First-principles data

Task: estimate the DD-r2SCAN result for Al on Ga's site next to a vacancy of O in beta-Ga2O3 (space group C2/m) (on the O site with 3 Ga neighbours at a mean 1.91 Å and the Ga site with 6 O neighbours at a mean 2.00 Å, net spin 0 μB at charge +2 and 1 μB at charge +1, in a metastable form at charge +2) (remark: one charge is never the lowest (negative U); the pair isn't bound at some charges).
Answer: (+2/+1) charge transition level above the VBM 3.87 eV and (+2/+1) charge transition level below the CBM 1.67 eV

Task: estimate the DFT (r2SCAN) result for the H–vacancy complex (H_i–V_C) in 4H-SiC (k-type C site, M = 1 μB (q = +2), M = 0 μB (q = +1), metastable structure at q = +2) (remark: one charge is never the lowest (negative U); this method missed its lab check).
Answer: (+2/+1) charge transition level above the VBM 0.35 eV and (+2/+1) charge transition level below the CBM 2.25 eV

Q: What does r2SCAN+rVV10 give for Al on S's site in free-standing monolayer 1T-HfS2 (remark: a carrier spreads over the cell; such values missed their lab check)?
A: The (+2/+1) charge transition level above the VBM is 1.03 eV, the (+2/+1) charge transition level below the CBM is 0.60 eV and the (+2/+1) charge transition level relative to the vacuum level is -5.68 eV.

Task: estimate the DFT (r2SCAN) result for the Ge–F complex (Ge_Si–F_O) in alpha-quartz SiO2 (charge-state-specific ground-state geometry) (remark: not checked against measurements).
Answer: (+1/0) charge transition level above the VBM 3.16 eV, shift per unit pressure of the (+1/0) defect level measured from the valence band edge, E_T − E_V 126 meV/GPa and rate of change with pressure of E_C − E_T for the (+1/0) level -33 meV/GPa